Computed values

Experimentally, SiO2 (P3221) has a formation enthalpy of -911 kJ/mol (α-quartz, 298 K). low quartz (silicon dioxide) was studied in LDA (remark: doubtful: it includes the strain energy of another functional's geometry), where its heat of formation equals -3.15 eV per atom.